[PBE0-D3(BJ)//ωB97X-D3(BJ)] gas-phase dissociative ionization e⁻ + Si(iBu)Cl2 → SiCl2⁺ + iBu + 2 e⁻ (remark: not checked against measurements): thermochemical reaction threshold ΔE(0 K) = 11.53 eV
[ωB97M-V//ωB97X-D3(BJ)] H⁺ fragment ion production via e⁻ + H₂CS → HCS + H⁺ + 2e⁻ in the gas phase (remark: not checked against measurements): thermochemical reaction threshold ΔE(0 K) = 17.37 eV
[ωB97M-V//ωB97X-D3(BJ)] gas-phase electron-impact dissociative ionization e + MoO₂Cl₂ → MoO₂Cl⁺ + Cl + 2e (remark: not checked against measurements): thermochemical reaction threshold ΔE(0 K) = 13.54 eV
[PBE0-D3(BJ)//ωB97X-D3(BJ)] gas-phase dissociative ionization e⁻ + BMe3(OH2) → BMe3⁺ + H2O + 2 e⁻ (remark: not checked against measurements): thermochemical reaction threshold ΔE(0 K) = 9.65 eV